When BaCuAs2 (Cmcm, orthorhombic) is calculated with r2SCAN+rVV10, the V/N is 22 Å^3/atom.
When InAl2N3 (Cmc21) (no spin) is calculated with r²SCAN, the E_f is -1.1 eV per atom.
When the (10-1) surface of Sb2OS2 (P-1) is calculated with r2SCAN+rVV10, the specific surface energy is 0.2 J/m^2.
When pyrite-type palladium diantimonide (species: O2) is calculated with r2SCAN+rVV10, the exothermicity of the O2 uptake reaction is 4.58 eV per molecule and the first-step O2 uptake by mass is 6.9 %.